Nb₂HfCN₂ (space group I4/mmm)
functional: DFT (PBE)
D(E) averaged from about 0.2 eV below to about 0.2 eV above EF: 0.397 states/eV per atom

Mo₃Al₅ (space group P4/mmm), keeping the Nb₃Al₅ lattice
functional: DFT (PBE)
D(E) averaged from about 0.2 eV below to about 0.2 eV above EF: 0.926 states/eV per atom

ε-TiH₂, under an applied pressure of 9 GPa
functional: DFT (PBEsol)
D(E) averaged from about 0.2 eV below to about 0.2 eV above EF: 0.308 states/eV per atom
G_VRH: 36.14 GPa
Hill-averaged Young's modulus: 101.8 GPa
C11: 297.2 GPa
C12: 131.9 GPa
C13: 153.7 GPa

damiaoite (PtIn₂)
functional: DFT (r2SCAN)
D(E) averaged from about 0.2 eV below to about 0.2 eV above EF: 0.361 states/eV per atom
mean Fermi velocity ⟨vF⟩: 11.91 10⁵ m/s